DFT results

Q: What does PET-OMAD-S (machine-learned potential) give for indium mononitride (pressure: 6 GPa)?
A: The B0 is 160 GPa.
Experiment gives InN (wurtzite, P63mc) a bulk modulus of 125.5 GPa (fitted with unusually high pressure derivative 12.7, angle-dispersive X-ray diffraction).

Q: What does PET-OMAD-S (machine-learned potential) give for CsRb3H4 [Pm-3m]?
A: The B0 is 8 GPa.

Task: estimate the DFT-PBEsol result for Sc₂InN₃ [I4/mmm, #139].
Answer: B0 199 GPa

Q: What does PET-OMAD-S (machine-learned potential) give for tantalum diarsenide [C2/m, #12]?
A: The B0 is 135 GPa.

Task: estimate the DFT-PBEsol result for KYS₂ [R3̄m, #166] (-0.75% biaxial strain parallel to (0001)).
Answer: B0 49 GPa

Q: What does DFT-PBEsol give for Sn₂GeSi [P4̄m2, #115]?
A: The B0 is 56 GPa.

Task: estimate the PET-OMAD-S (machine-learned potential) result for Ti3AlGe [Pm-3m].
Answer: B0 92 GPa

Q: What does DFT (LDA) give for InScN₂ [P4̄m2, #115]?
A: The B0 is 151 GPa.